Computed values

regular Si atom (as a self-trapping site) near the interface of SiO2 on Si3N4, mixed N/O coordination (1 N, 3 O), 0.8 Å inside a-SiO$_{2}$ from interface 2 by HSE06 hybrid DFT (remark: one site in one model; shallow levels aren't counted) → charge state stable throughout the band gap of amorphous Si$_{3}$N$_{4}$ 0.00 e